a single Mo adatom on two layers of pseudomorphic Ag on Pt(111); transition-state theory on RPBE with PBEsol's prefactor (remark: not checked against measurements; the added element's arrangement is assumed; only a scale, as the barrier is under 3 kT); adatom hop rate per path along the easy diffusion direction at 25 °C: 1e+12 s⁻¹; adatom hop rate per path along the easy diffusion direction at 100 °C: 1.1e+12 s⁻¹; adatom hop rate per path along the easy diffusion direction at 250 °C: 1.2e+12 s⁻¹; adatom hop rate per path along the easy diffusion direction at 400 °C: 1.2e+12 s⁻¹
a single Sn adatom on bare RuAl(110); transition-state theory on rev-vdW-DF2 (remark: the same calculation in r2SCAN+rVV10 missed its lab check on barriers); adatom hop rate per path along the easy diffusion direction at 25 °C: 6.1 s⁻¹; adatom hop rate per path along the easy diffusion direction at 100 °C: 1400 s⁻¹; adatom hop rate per path along the easy diffusion direction at 250 °C: 740000 s⁻¹; adatom hop rate per path along the easy diffusion direction at 400 °C: 2.4e+07 s⁻¹
individual chlorine adatom on the surface of monolayer 1T-SnS2; transition-state theory on HSE06//r²SCAN+rVV10 (remark: the same calculation in r2SCAN+rVV10 missed its lab check on barriers; the prefactor is assumed, and may be tenfold off); adatom hop rate per path along the easy diffusion direction at 25 °C: 180000 s⁻¹; adatom hop rate per path along the easy diffusion direction at 100 °C: 7.4e+06 s⁻¹; adatom hop rate per path along the easy diffusion direction at 250 °C: 5.5e+08 s⁻¹; adatom hop rate per path along the easy diffusion direction at 400 °C: 6.4e+09 s⁻¹
lone Mo atom adsorbed on Ag(111) with both in-plane lattice constants expanded by 3%; transition-state theory on PBEsol with r²SCAN+rVV10's prefactor (remark: not checked against measurements; only a scale, as the barrier is under 3 kT); adatom hop rate per path along the easy diffusion direction at 25 °C: 3.4e+11 s⁻¹; adatom hop rate per path along the easy diffusion direction at 100 °C: 4.3e+11 s⁻¹; adatom hop rate per path along the easy diffusion direction at 250 °C: 5.8e+11 s⁻¹; adatom hop rate per path along the easy diffusion direction at 400 °C: 6.9e+11 s⁻¹
individual antimony adatom on the surface of monolayer 1T-PtSe2; transition-state theory on PBEsol (remark: the same calculation in r2SCAN+rVV10 missed its lab check on barriers; the prefactor is assumed, and may be tenfold off); adatom hop rate per path along the easy diffusion direction at 25 °C: 94 s⁻¹; adatom hop rate per path along the easy diffusion direction at 100 °C: 18000 s⁻¹; adatom hop rate per path along the easy diffusion direction at 250 °C: 7.4e+06 s⁻¹; adatom hop rate per path along the easy diffusion direction at 400 °C: 2.3e+08 s⁻¹
isolated Al adatom on Ir(110); transition-state theory on PBEsol (remark: the same calculation in r2SCAN+rVV10 missed its lab check on barriers); adatom hop rate per path along the easy diffusion direction at 25 °C: 9.9e+06 s⁻¹; adatom hop rate per path along the easy diffusion direction at 100 °C: 1.2e+08 s⁻¹; adatom hop rate per path along the easy diffusion direction at 250 °C: 2.2e+09 s⁻¹; adatom hop rate per path along the easy diffusion direction at 400 °C: 1.1e+10 s⁻¹
isolated Sn adatom on Ti(0001); transition-state theory on r²SCAN+rVV10 with PBEsol's prefactor (remark: this method missed its lab check on barriers; only a scale, as the barrier is under 3 kT); adatom hop rate per path along the easy diffusion direction at 25 °C: 1.1e+12 s⁻¹; adatom hop rate per path along the easy diffusion direction at 100 °C: 1.2e+12 s⁻¹; adatom hop rate per path along the easy diffusion direction at 250 °C: 1.4e+12 s⁻¹; adatom hop rate per path along the easy diffusion direction at 400 °C: 1.5e+12 s⁻¹
Pd_1/α-Al2O3(0001) (adatom on the bare support); transition-state theory on r²SCAN+rVV10 (remark: this method missed its lab check on barriers); adatom hop rate per path along the easy diffusion direction at 25 °C: 2.2e+07 s⁻¹; adatom hop rate per path along the easy diffusion direction at 100 °C: 2.3e+08 s⁻¹; adatom hop rate per path along the easy diffusion direction at 250 °C: 3.4e+09 s⁻¹; adatom hop rate per path along the easy diffusion direction at 400 °C: 1.5e+10 s⁻¹
isolated germanium adatom supported on monolayer hexagonal BN; transition-state theory on PBEsol with r²SCAN+rVV10's prefactor (remark: the same calculation in r2SCAN+rVV10 missed its lab check on barriers; the search for paths was incomplete; a saddle lies slightly off the traced path); adatom hop rate per path along the easy diffusion direction at 25 °C: 280000 s⁻¹; adatom hop rate per path along the easy diffusion direction at 100 °C: 8.3e+06 s⁻¹; adatom hop rate per path along the easy diffusion direction at 250 °C: 3.9e+08 s⁻¹; adatom hop rate per path along the easy diffusion direction at 400 °C: 3.3e+09 s⁻¹
one Rh atom adsorbed on two epitaxial Rh monolayers constrained to the in-plane lattice of their Cu(111) substrate; transition-state theory on r²SCAN+rVV10 (remark: not checked against measurements; a lower route may have been missed; the adatom is partly embedded, or the surface buckles under it; probably depends on the cell's size; the slab's magnetism may be an artefact; the added element's arrangement is assumed; the prefactor is assumed, and may be tenfold off); adatom hop rate per path along the easy diffusion direction at 25 °C: 5.7e+08 s⁻¹; adatom hop rate per path along the easy diffusion direction at 100 °C: 4.6e+09 s⁻¹; adatom hop rate per path along the easy diffusion direction at 250 °C: 5.4e+10 s⁻¹; adatom hop rate per path along the easy diffusion direction at 400 °C: 2.3e+11 s⁻¹
a single Au adatom on Al(111) under 1.5% of biaxial tension; transition-state theory on r²SCAN+rVV10 (remark: not checked against measurements; only a scale, as the barrier is under 3 kT); adatom hop rate per path along the easy diffusion direction at 250 °C: 8.3e+10 s⁻¹; adatom hop rate per path along the easy diffusion direction at 400 °C: 1.6e+11 s⁻¹
a single Pd adatom on two layers of pseudomorphic Pd on Mo(110); transition-state theory on r²SCAN+rVV10 (remark: not checked against measurements; the adatom is partly embedded, or the surface buckles under it; probably depends on the cell's size; the added element's arrangement is assumed); adatom hop rate per path along the easy diffusion direction at 25 °C: 46000 s⁻¹; adatom hop rate per path along the easy diffusion direction at 100 °C: 1.7e+06 s⁻¹; adatom hop rate per path along the easy diffusion direction at 250 °C: 1e+08 s⁻¹; adatom hop rate per path along the easy diffusion direction at 400 °C: 1e+09 s⁻¹
a single Sn adatom on Os(0001); transition-state theory on RPBE with r²SCAN+rVV10's prefactor (remark: the same calculation in r2SCAN+rVV10 missed its lab check on barriers); adatom hop rate per path along the easy diffusion direction at 25 °C: 3.2e+10 s⁻¹; adatom hop rate per path along the easy diffusion direction at 100 °C: 6.9e+10 s⁻¹
a single Sb adatom on Ta(110); transition-state theory on PBEsol with r²SCAN+rVV10's prefactor (remark: the same calculation in r2SCAN+rVV10 missed its lab check on barriers); adatom hop rate per path along the easy diffusion direction at 25 °C: 24000 s⁻¹; adatom hop rate per path along the easy diffusion direction at 100 °C: 930000 s⁻¹; adatom hop rate per path along the easy diffusion direction at 250 °C: 6e+07 s⁻¹; adatom hop rate per path along the easy diffusion direction at 400 °C: 6e+08 s⁻¹
one adsorbed Co atom on a (111)-oriented Au substrate compressed by 1.5% along both in-plane directions; transition-state theory on RPBE with r²SCAN+rVV10's prefactor (remark: not checked against measurements; only a scale, as the barrier is under 3 kT); adatom hop rate per path along the easy diffusion direction at 25 °C: 1.8e+11 s⁻¹; adatom hop rate per path along the easy diffusion direction at 100 °C: 3e+11 s⁻¹; adatom hop rate per path along the easy diffusion direction at 250 °C: 5.7e+11 s⁻¹; adatom hop rate per path along the easy diffusion direction at 400 °C: 8e+11 s⁻¹
Hf monomer on the bare WC(0001) surface with W termination; transition-state theory on rev-vdW-DF2 with r²SCAN+rVV10's prefactor (remark: the same calculation in r2SCAN+rVV10 missed its lab check on barriers); adatom hop rate per path along the easy diffusion direction at 25 °C: 3.3e+09 s⁻¹; adatom hop rate per path along the easy diffusion direction at 100 °C: 1.1e+10 s⁻¹; adatom hop rate per path along the easy diffusion direction at 250 °C: 4.6e+10 s⁻¹